Simulation summary

At the r2SCAN+rVV10 level, the band of the O-H stretch of OH bonded to Si (one mode per cell) at the reacting site before the step O-SiMe3* + InMe3 → O-InMe2* + SiMe4 (earlier: SiMe3(NMe2) binds at O-H and loses NMe2 as HNMe2) on α-cristobalite SiO2(101) with 4.9 single silanols per nm² (1.6 nm² cell) (remark: such values missed their lab check in r2SCAN+rVV10) shows a harmonic frequency of 3783 cm-1, an anharmonic wavenumber estimated from a Morse potential of 3594 cm-1 and an ω_harm (D in place of H) of 2755 cm-1.